Computed values

HSE06 on r2SCAN geometries gives 4H-SiC (P63mc) doped with 7.6×10²⁰ cm⁻³ Pb (1.56% of the C sublattice) (periodic array of neutral dopants, site beside 4 Si (hexagonal), at the undoped r2SCAN lattice, site symmetry 3m, no spin-orbit coupling) (remark: not checked against measurements; another form is close in energy, and other methods may prefer it) a theoretical mean energy of the second-lowest Pb p level in the gap (above the valence band edge) of 1.25 eV, a theoretical bottom of the second-lowest Pb p level in the gap (above the valence band edge) of 1.20 eV, a theoretical top of the second-lowest Pb p level in the gap (above the valence band edge) of 1.32 eV, a filling of the second-lowest Pb p level in the gap of 100 % and a share on Pb of the second-lowest Pb p level in the gap of 31 %.